{"formula": "Ti₄PbC₃", "sg": "P6₃/mmc", "xc": "r2SCAN", "rms group velocity of electrons at the Fermi energy [10⁵ m/s]": 4.21, "unscreened plasma frequency along a [eV]": 3.59, "plasma frequency along the b axis [eV]": 3.59, "intraband plasma frequency for c-axis polarisation [eV]": 3.02}
{"formula": "HfZr3O", "sg": "P-1", "xc": "r2SCAN", "rms group velocity of electrons at the Fermi energy [10⁵ m/s]": 2.87, "unscreened plasma frequency along a [eV]": 2.23, "plasma frequency along the b axis [eV]": 2.04, "intraband plasma frequency for c-axis polarisation [eV]": 2.27}
{"formula": "MgAg₅Au₄", "sg": "P1̄", "xc": "r2SCAN", "rms group velocity of electrons at the Fermi energy [10⁵ m/s]": 11.96, "unscreened plasma frequency along a [eV]": 7.74, "plasma frequency along the b axis [eV]": 7.38, "intraband plasma frequency for c-axis polarisation [eV]": 7.42}
{"formula": "NbMo3", "sg": "Immm", "xc": "r2SCAN", "rms group velocity of electrons at the Fermi energy [10⁵ m/s]": 8.55, "unscreened plasma frequency along a [eV]": 7.62, "plasma frequency along the b axis [eV]": 7.78, "intraband plasma frequency for c-axis polarisation [eV]": 6.95}
{"formula": "Mg₂PdAg", "sg": "P4/mmm", "xc": "r2SCAN", "rms group velocity of electrons at the Fermi energy [10⁵ m/s]": 11.35, "unscreened plasma frequency along a [eV]": 8.00, "plasma frequency along the b axis [eV]": 8.00, "intraband plasma frequency for c-axis polarisation [eV]": 8.03}
{"formula": "WC-type HfS", "sg": "P6̄m2", "xc": "r2SCAN", "rms group velocity of electrons at the Fermi energy [10⁵ m/s]": 3.44, "unscreened plasma frequency along a [eV]": 0.93, "plasma frequency along the b axis [eV]": 0.93, "intraband plasma frequency for c-axis polarisation [eV]": 1.19}
{"formula": "MgRhSb", "sg": "F-43m", "xc": "r2SCAN", "rms group velocity of electrons at the Fermi energy [10⁵ m/s]": 7.87, "unscreened plasma frequency along a [eV]": 6.72, "plasma frequency along the b axis [eV]": 6.72, "intraband plasma frequency for c-axis polarisation [eV]": 6.72}
{"formula": "Rh₄GaGe₃", "sg": "R3", "xc": "r2SCAN", "rms group velocity of electrons at the Fermi energy [10⁵ m/s]": 2.77, "unscreened plasma frequency along a [eV]": 2.92, "plasma frequency along the b axis [eV]": 2.92, "intraband plasma frequency for c-axis polarisation [eV]": 2.96}
{"formula": "Ac₄GeSe₃", "sg": "I4/mmm", "xc": "r2SCAN", "rms group velocity of electrons at the Fermi energy [10⁵ m/s]": 6.81, "unscreened plasma frequency along a [eV]": 3.92, "plasma frequency along the b axis [eV]": 3.92, "intraband plasma frequency for c-axis polarisation [eV]": 3.43}
{"formula": "Pd4Al", "sg": "P213", "xc": "r2SCAN", "rms group velocity of electrons at the Fermi energy [10⁵ m/s]": 4.35, "unscreened plasma frequency along a [eV]": 3.50, "plasma frequency along the b axis [eV]": 3.50, "intraband plasma frequency for c-axis polarisation [eV]": 3.50}
{"formula": "Pt2Al", "sg": "Pmma", "xc": "r2SCAN", "rms group velocity of electrons at the Fermi energy [10⁵ m/s]": 3.46, "unscreened plasma frequency along a [eV]": 1.95, "plasma frequency along the b axis [eV]": 2.10, "intraband plasma frequency for c-axis polarisation [eV]": 1.67}
{"formula": "Ti3Pd2", "sg": "I4/mmm", "xc": "r2SCAN", "rms group velocity of electrons at the Fermi energy [10⁵ m/s]": 2.37, "unscreened plasma frequency along a [eV]": 2.84, "plasma frequency along the b axis [eV]": 2.84, "intraband plasma frequency for c-axis polarisation [eV]": 2.22}
{"formula": "Co₂Ge₃", "sg": "C2/c", "xc": "r2SCAN", "rms group velocity of electrons at the Fermi energy [10⁵ m/s]": 2.14, "unscreened plasma frequency along a [eV]": 1.78, "plasma frequency along the b axis [eV]": 1.70, "intraband plasma frequency for c-axis polarisation [eV]": 1.57}
{"formula": "Ba₂S", "sg": "P4/nmm", "xc": "r2SCAN", "rms group velocity of electrons at the Fermi energy [10⁵ m/s]": 2.94, "unscreened plasma frequency along a [eV]": 2.46, "plasma frequency along the b axis [eV]": 2.46, "intraband plasma frequency for c-axis polarisation [eV]": 0.89}
{"formula": "LaNi₂Si₂", "sg": "C2/c", "xc": "r2SCAN", "rms group velocity of electrons at the Fermi energy [10⁵ m/s]": 3.74, "middle plasma frequency divided by the lowest": 1.37}
{"formula": "Zr₅Si₃N", "sg": "P6₃/mcm", "xc": "r2SCAN", "rms group velocity of electrons at the Fermi energy [10⁵ m/s]": 3.68, "unscreened plasma frequency along a [eV]": 2.24, "plasma frequency along the b axis [eV]": 2.24, "intraband plasma frequency for c-axis polarisation [eV]": 3.27}
{"formula": "C40 TaSi2", "sg": "P6422", "xc": "r2SCAN", "rms group velocity of electrons at the Fermi energy [10⁵ m/s]": 4.91, "unscreened plasma frequency along a [eV]": 3.34, "plasma frequency along the b axis [eV]": 3.34, "intraband plasma frequency for c-axis polarisation [eV]": 4.20}
{"formula": "La₅IrS₄", "sg": "I4/m", "xc": "r2SCAN", "rms group velocity of electrons at the Fermi energy [10⁵ m/s]": 2.34, "unscreened plasma frequency along a [eV]": 2.09, "plasma frequency along the b axis [eV]": 2.09, "intraband plasma frequency for c-axis polarisation [eV]": 2.50}
{"formula": "Ti₂W₂C₃", "sg": "R3̄m", "xc": "r2SCAN", "rms group velocity of electrons at the Fermi energy [10⁵ m/s]": 5.20, "unscreened plasma frequency along a [eV]": 5.25, "plasma frequency along the b axis [eV]": 5.25, "intraband plasma frequency for c-axis polarisation [eV]": 3.68}
{"formula": "CaAg2Ge2", "sg": "I4/mmm", "xc": "r2SCAN", "rms group velocity of electrons at the Fermi energy [10⁵ m/s]": 9.31, "unscreened plasma frequency along a [eV]": 4.97, "plasma frequency along the b axis [eV]": 4.97, "intraband plasma frequency for c-axis polarisation [eV]": 6.28}
{"formula": "Nb₂N₃", "sg": "Pnma", "xc": "r2SCAN", "rms group velocity of electrons at the Fermi energy [10⁵ m/s]": 3.35, "unscreened plasma frequency along a [eV]": 2.30, "plasma frequency along the b axis [eV]": 3.54, "intraband plasma frequency for c-axis polarisation [eV]": 1.68}
{"formula": "SrPdAl₄", "sg": "Pmma", "xc": "r2SCAN", "rms group velocity of electrons at the Fermi energy [10⁵ m/s]": 5.43, "unscreened plasma frequency along a [eV]": 2.72, "plasma frequency along the b axis [eV]": 3.42, "intraband plasma frequency for c-axis polarisation [eV]": 3.60}
{"formula": "Sc₂OsZn", "sg": "P4/mmm", "xc": "r2SCAN", "rms group velocity of electrons at the Fermi energy [10⁵ m/s]": 5.44, "unscreened plasma frequency along a [eV]": 4.42, "plasma frequency along the b axis [eV]": 4.42, "intraband plasma frequency for c-axis polarisation [eV]": 5.32}
{"formula": "KBaBi₂O₆", "sg": "I4̄2m", "xc": "r2SCAN", "rms group velocity of electrons at the Fermi energy [10⁵ m/s]": 10.91, "unscreened plasma frequency along a [eV]": 3.81, "plasma frequency along the b axis [eV]": 3.81, "intraband plasma frequency for c-axis polarisation [eV]": 3.90}
{"formula": "CaNb₂Ru₃", "sg": "P4/mmm", "xc": "r2SCAN", "rms group velocity of electrons at the Fermi energy [10⁵ m/s]": 3.34, "unscreened plasma frequency along a [eV]": 2.29, "plasma frequency along the b axis [eV]": 2.29, "intraband plasma frequency for c-axis polarisation [eV]": 2.43}
{"formula": "Mo3Ir", "sg": "Pm-3n", "xc": "r2SCAN", "rms group velocity of electrons at the Fermi energy [10⁵ m/s]": 3.17, "unscreened plasma frequency along a [eV]": 4.32, "plasma frequency along the b axis [eV]": 4.32, "intraband plasma frequency for c-axis polarisation [eV]": 4.32}
{"formula": "Nb₂SbS₂", "sg": "P2₁/m", "xc": "r2SCAN", "rms group velocity of electrons at the Fermi energy [10⁵ m/s]": 3.84, "unscreened plasma frequency along a [eV]": 1.06, "plasma frequency along the b axis [eV]": 3.55, "intraband plasma frequency for c-axis polarisation [eV]": 1.54}
{"formula": "A15 V₃Sb", "xc": "r2SCAN", "rms group velocity of electrons at the Fermi energy [10⁵ m/s]": 2.11, "unscreened plasma frequency along a [eV]": 1.87, "plasma frequency along the b axis [eV]": 1.87, "intraband plasma frequency for c-axis polarisation [eV]": 1.87}
{"formula": "AcPd₂Sn₂", "sg": "Fddd", "xc": "r2SCAN", "rms group velocity of electrons at the Fermi energy [10⁵ m/s]": 4.96, "middle plasma frequency divided by the lowest": 1.03}
{"formula": "Ti3AlC4", "sg": "Pm-3m", "xc": "r2SCAN", "rms group velocity of electrons at the Fermi energy [10⁵ m/s]": 4.81, "unscreened plasma frequency along a [eV]": 4.58, "plasma frequency along the b axis [eV]": 4.58, "intraband plasma frequency for c-axis polarisation [eV]": 4.58}
{"formula": "Li₂Cu₃Ge", "sg": "R3̄m", "xc": "r2SCAN", "rms group velocity of electrons at the Fermi energy [10⁵ m/s]": 7.49, "unscreened plasma frequency along a [eV]": 4.91, "plasma frequency along the b axis [eV]": 4.91, "intraband plasma frequency for c-axis polarisation [eV]": 7.88}
{"formula": "filled skutterudite CaOs₄Sb₁₂", "xc": "r2SCAN", "rms group velocity of electrons at the Fermi energy [10⁵ m/s]": 1.96, "unscreened plasma frequency along a [eV]": 2.08, "plasma frequency along the b axis [eV]": 2.08, "intraband plasma frequency for c-axis polarisation [eV]": 2.08}